α-MgCl2 (R-3m), sheet, 4 layers; rSCAN; CBM effective mass 0.37 m_0
LuAuAl (No. 157), Hf_{Lu} center, site fraction 1/9; DFT-r2SCAN; a-axis length 7.105 Å; c-axis length 4.033 Å; average of the 11 shortest interatomic distances from the doping site 3.059 Å; relative change in volume per atom -1.024 %
NaAg2AsO4 (I-42m), Si substituting for As, 1 in 4; optB86b-vdW (remark: doubtful: the moment doesn't fit the electron count, so bands are partly filled on this k-mesh); M_tot per cell 0.795 μ_B; largest atomic spin magnetic moment 0.070 μ_B
NbW2Rh3Al6 (No. 65); DFT-HSE06; compression modulus 189 GPa